Computed values

* LaRu4P12 (space group Im-3): r2SCAN+rVV10 G_iso 112 GPa, polycrystalline Young's modulus E 277 GPa, aggregate Poisson's ratio 0.240, C11 322 GPa, C12 105 GPa, C13 105 GPa
* B1 PbSe: r2SCANh (remark: of the electrons alone, at long wavelengths) refractive index (RI) 3.97, birefringence δ 0.000 [observed: refractive index 4.6 (at 3000 nm)]